Crystal & Symmetry & Case & Theory & Density of states within about 0.4 eV of the Fermi level [states/eV per atom] \\
\hline
GePt2Si & Pm, #6 & neutral native Si interstitial, 32-atom simulation cell & optB88-vdW & 0.319 \\